First-principles data

## orthorhombic AlGa<sub>2</sub>P<sub>2</sub>As [#44], +2% biaxial strain parallel to (010)
HSE12 results
theoretical electronic band gap: 2.33 eV